DFT results

- O<sub>8</sub>Ti<sub>3</sub>V (space group Immm, No. 71), biaxial ε<sub>∥</sub> = +1.5%, (100) plane: HSE06 calculated VBM–CBM gap 2.24 eV
- 4H-CSi, [1-100], [0001] shear strain component = +1.2%: rMGGAC directionally averaged hole effective mass (harmonic mean) 0.701 mₑ [expt.: unstrained CSi (4H, P63mc): hole mass 1 m_e (density-of-states)]